Calculated properties

Ga<sub>2</sub>O<sub>3</sub> with an amorphous structure, O atom (of a hydroxyl; neighbours Ga at 2.05 Å (which has 6 O), Ga at 2.12 Å (5 O), Ga at 2.19 Å (5 O); H at 0.979 Å; 0.98 Å from the defect) at interstitial H (charge +1; as a hydroxyl; nearest metals Ga at 2.5 Å, Ga at 2.5 Å, Ga at 2.6 Å, Ga at 2.8 Å and Ga at 2.8 Å) by HSE06 ΔSCF on r2SCAN geometries (remark: a learned potential made the glass; without the cell's charged background, about 0.2 eV higher per unit of positive charge) → E<sub>B</sub>(O 1s) − ⟨E<sub>B</sub>(O 1s, defect-free film)⟩ 1.16 eV
amorphous In-Ga-O with In:Ga = 2:1, O atom (neighbours Ga at 1.91 Å (which has 4 O), Ga at 1.98 Å (5 O), In at 2.28 Å (6 O), In at 2.32 Å (6 O)), defect-free, melt-quenched sample 7 by r2SCAN ΔSCF (remark: not checked against measurements; a learned potential made the glass) → E<sub>B</sub>(O 1s) − ⟨E<sub>B</sub>(O 1s, defect-free film)⟩ 0.76 eV
amorphous Al2O3 on amorphous In3GaZn2O8, O atom (bonded to 2 Ga at 1.89 Å and 1 In at 2.15 Å; 4.5 Å from the defect's centre; 1.1 Å into the amorphous In3GaZn2O8 from the interface) at an O vacancy (charge +2; 1.1 Å into the amorphous In3GaZn2O8 from the interface) in a stack by r2SCAN ΔSCF on HSE06 geometries (remark: atoms' shifts narrowly missed their lab check; one small model of the interface; includes a wider rearrangement of the stack; not converged with the cell's size) → O 1s core-level shift relative to the same atom in the defect-free structure 1.27 eV
HfO2/SiO2 on Si0.75Ge0.25(001) strained to Si, O atom (bonded to 2 Si at 1.61 to 1.64 Å with an angle of 145°; 3.5 Å from the defect's centre; 1.0 Å into the amorphous SiO2 from the Si0.75Ge0.25/SiO2 interface at the channel's upper face) at an O vacancy with added H and OH (charge 0; 0.2 Å into the amorphous SiO2 from the Si0.75Ge0.25/SiO2 interface at the channel's upper face) in a stack by HSE06 ΔSCF (remark: atoms' shifts narrowly missed their lab check; one small model of the interface; the alloy is an ordered stand-in) → O 1s core-level shift relative to the same atom in the defect-free structure 0.16 eV